Calculated properties

formula  functional  remark  thermodynamic threshold (T = 0 K) [eV]
the gas-phase dissociative electron attachment e⁻ + ZrO(OH)2 → ZrO(OH) + OH⁻  CCSD(T)//ωB97X-D3(BJ)  not checked against measurements  3.49